DFT results

When the reaction Ru(CH3C(O)CHC(CH2)O)(acac)(CO)2* → Ru(acac)(CO)2* + CH3C(O)CHC(CH2)O* on Al/Ru-terminated RuAl(110) (acac: acetylacetonate) is calculated with r²SCAN+rVV10//rev-vdW-DF2 (remark: this method puts whole depositions too far uphill; the slab's lower magnetic state isn't used), the reaction energy (each species adsorbed separately) is -0.40 eV.
We ran rev-vdW-DF2 on the band of the symmetric C-H stretch of CH3 bonded to C (one mode per cell) at the reacting site after the step EtSH → SEt* + H* (EtSH dissociates at a bond to H) on pristine Ru(0001) (A_cell = 1.0 nm²) (remark: not checked against measurements; the product may have lower forms) and found that its infrared intensity (per cell, field normal to the surface) is 4.2 km/mol.
When strontium zirconium oxide (Sr₅Zr₄O₁₃) (No. 36) is calculated with DFT (LDA) (remark: not checked against measurements), the static dielectric constant (at 0 K) is 27.9.
When the reaction GaCl3(g) + H* → GaCl2* + HCl(g) (exchange with a surface group; the molecule's Cl atom bonds to the surface group's H atom, and the rest of the molecule stays on the surface) at a surface N atom on H-covered AlN(000-1) (H on three top atoms in four, 1.00 nm² cell) is calculated with r²SCAN+rVV10, the zero-point correction to the reaction energy (from the separated reactants to the separated products) is -0.13 eV.
We ran rev-vdW-DF2 on one substitutional Hf at a first-layer Si site on Si/Ti-terminated TiSi₂(131) (C54 structure) (indices refer to a cell with a < b < c) and found that its height of Hf above the clean surface's top atoms is 0.18 Å, its displacement of Hf from the lattice site is 0.20 Å, its distance from Hf to the nearest Ti is 2.63 Å, its distance from Hf to the nearest Si is 2.67 Å, its Bader charge of Hf is 0.53 e and its largest displacement of a host atom is 0.17 Å.
When a C atom (in C4H9O; bonded to O and 3 C) of the adsorbed product of the step OH* + tBuOH → OtBu* + H2O on hydroxylated wurtzite ZnO(0001), with 5.6 bridging OH per nm² (coverage 0.92 per nm²) is calculated with PBEsol ΔSCF on r²SCAN+rVV10 geometries (remark: the slab has an unscreened polarization field; the slab's own field lowers the top's lines by roughly 0.2 eV against the substrate's; the product may have lower forms), the core-level C 1s binding energy (from the vacuum level of the adsorbate-free surface, calibrated to one measured line) is 290.02 eV.
We ran DFT-HSE06 on a-InGaZnO (In:Ga:Zn = 2:1:3) with one O atom replaced by F (O site, pre-substitution d(O–Ga) = 1.84 Å, d(O–Zn) = 2.00 Å, d(O–Ga) = 2.15 Å, d(O–In) = 2.18 Å) (remark: a learned potential made the glass; not checked against measurements; one site in one model) and found that its Fermi level, counted upwards from the conduction band minimum, at which the ion takes two electrons and parts into a neutral O vacancy and a distant ion (charge +1) is 0.54 eV.
When a free-standing (001) film of 6 cation layers cut from antipolar orthorhombic (Pbca) Hf0.5Zr0.5O2 (indexed on a 10.0 × 5.2 × 5.1 Å cell, Hf and Zr in alternate planes, bare, doped with 1 Si for Hf per 53 Å² cell, dopants in the outermost cation layer) is calculated with r²SCAN+rVV10 (remark: not checked against measurements; the k-mesh can miss a band edge), the ionisation energy (face near the dopants) is 7.22 eV, the ionisation energy (far face) is 7.06 eV, the electron affinity (face near the dopants) is 3.25 eV, the electron affinity (far face) is 3.08 eV and the calculated band gap (counting any surface states) is 3.98 eV.
When monatomic hydrogen adsorbed on the Si-terminated (112) facet of tetragonal-phase WSi₂ after adsorption of 7.2 fluorine atoms per square nanometer (lateral cell area: 1.24 nm²) is calculated with RPBE//rev-vdW-DF2 (remark: the same calculation in rev-vdW-DF2 missed its lab check on clean surfaces; the surface itself rearranges; may include a further rebuilding of the surface), the formation energy (against H2(g)) is -0.16 eV and the change in adsorption energy from the clean surface (positive if weaker) is 0.36 eV.
When Fe substituting for Ga complexed with Sn substituting for Ga in β-Ga₂O₃ (charge +1, spin 5/2, on the Ga site with 6 O at a mean 2.00 Å and the Ga site with 6 O at a mean 2.00 Å, about C1 symmetry, nucleus: O with 3 Ga at 1.87 to 2.08 Å and 1 Fe at 2.12 Å, 2.12 Å from the atom with the most spin) is calculated with DFT-HSE06, the isotropic ¹⁷O hyperfine coupling a is -9.45 MHz, the axial ¹⁷O hyperfine coupling b (A∥ = a + 2b) is -2.64 MHz, the quadrupole coupling eQVzz/h of ¹⁷O is -2.49 MHz, the field-gradient asymmetry η is 0.39, the net spin on the atom (in its Voronoi cell) is 0.073 electrons and the net s spin on the atom (in its PAW sphere) is 0.006 electrons.
We ran HSE06 on r²SCAN geometries on an In atom (bonded to 6 O at 2.07 to 2.63 Å) in non-crystalline In–Ga–Zn oxide with [In]:[Ga]:[Zn] = 2:1:2 (defect-free, melt-quenched sample 6) (remark: such values missed their lab check, which had only other elements; a learned potential made the glass) and found that its quadrupole coupling C_Q of ¹¹⁵In is -111 MHz.
When heavily doped β-Ga₂O₃ (C2/m) in which S occupies 1.11% of the O positions (N_S = 6.3×10²⁰ cm⁻³) (neutral dopants in periodic images, 3 Ga neighbours, 1 tetrahedral, cell of undoped host at r2SCAN, no SOC) is calculated with LAK on r²SCAN geometries (remark: not checked against measurements), the dopant scattering potential for electrons (rms matrix element times cell volume, between states 0.56 Å⁻¹ apart and 0.92 eV from the band edge) is 4 eV Å³.
We ran r²SCAN-D4/SMD//B3LYP-D4 on the Si-H bond of Si(SiH₃)(OH)₂-H, a model cluster for silicon, oxidized by aqueous peroxyacetic acid in the presence of HF (3 extra waters included explicitly, relative to the preassociated etchant at 1 M, multistep oxidation path) (remark: this method missed its lab check) and found that its Gibbs energy barrier at 25 °C (largest rise from the reactants or any minimum reached first) is 49.0 kJ/mol and its log10 of the Eyring rate per bond in s⁻¹ (25 °C, 1 mol/L of preassociated etchant) is 4.2.
We ran PBEsol on r²SCAN geometries on vacancy-mediated migration of Pd in Ru₂Al₃ intermetallic (No. 139) (begun from Pd on an Al site and an Al vacancy, lowest pair configuration with Pd relocated to an Ru site) (remark: the same calculation in r2SCAN missed its lab check; an upper bound) and found that its activation energy of diffusion at a fixed vacancy concentration is 0.79 eV.
When an ordered monolayer of the carboxylic acid C12H22O2 (R-COOH → RCOO* + ½ H2, R = undec-10-enyl) on clean rhodium (111) surface (molecules packed at 4.6 per nm², 2 to a cell) is calculated with rev-vdW-DF2 (remark: not checked against measurements), the reaction energy per molecule (from the uncoated surface and the gas, negative if favourable) is -1.68 eV, the reaction energy per area (from the uncoated surface and the gas, negative if favourable) is -7.7 eV/nm² and the work function of the uncoated surface is 5.46 eV.
We ran DFT-r2SCAN on a free-standing 1.09 nm thick (112) film of niobium phosphide (NbP) (No. 109) (thickness: 10 atomic layers, non-equivalent faces, top termination: Nb, top-side adsorbate: N (ordered, 3.4 atoms/nm²), T = 300 K, J ∥ [11̄0]) (remark: not checked against measurements; magnetic here, unlike the bulk, perhaps spuriously; functionals differ widely on its moments) and found that its ballistic conductance per width is 2.07 G₀/nm, its ballistic conductance per cross-sectional area is 0.146 ×10¹⁵ S/m², its ratio to the bulk's ballistic conductance per area is 2.21, its ratio to the bulk's conductivity (at the same constant relaxation time) is 0.687, its share of the ballistic conductance in the majority spin channel is 54 % and its ratio to the clean film's ballistic conductance (along the same crystal direction) is 0.847.